Task: estimate the PBEsol on r2SCAN geometries result for an Bi atom dissolved interstitially in amorphous ZrB2 (relaxation started from the biggest holes in the network, averaged over sites) (remark: not checked against measurements; a learned potential made the glass).
Answer: heat of solution relative to bulk Bi 2.80 eV